Calculated properties

orthorhombic Y₂Pt in Pnma, no. 62; PET-OMat-S (machine-learned potential); mean atomic volume 25.3 A^3/atom
tetragonal ZrV₂Ga₄ in I4/mmm, no. 139; HSE06; mean atomic volume 15.2 A^3/atom
monoclinic RaSb₂O₆ in C2/m, no. 12; r2SCAN; mean atomic volume 16.4 A^3/atom
tetragonal BaAgCuAs₂ in P4/nmm, no. 129; r2SCAN; mean atomic volume 21.5 A^3/atom
monoclinic Cd₃HgGe₂Te₈ in C2, no. 5; PBEsol; mean atomic volume 33.7 A^3/atom
tetragonal SnGe₄Se₃Te₂ in I4mm, no. 107; PBEsol; mean atomic volume 24.7 A^3/atom
tetragonal HfZrIr₂Sb₂ in P4̄2m, no. 111; LDA; mean atomic volume 20.9 A^3/atom
orthorhombic Nb₂WRuO₈ in Cmmm, no. 65; r2SCAN; mean atomic volume 11.3 A^3/atom
orthorhombic K₃RbCd₂Cl₄Br₄ in Amm2, no. 38; PBEsol; mean atomic volume 31.3 A^3/atom
monoclinic Sc₅BiSb₃Te in Cm, no. 8; PBEsol; mean atomic volume 24.7 A^3/atom
tetragonal CaAgTeF in P4/nmm, no. 129; PBEsol; mean atomic volume 20.1 A^3/atom
tetragonal Ti₃Fe₂Al in P4/mmm, no. 123; PBEsol; mean atomic volume 13.5 A^3/atom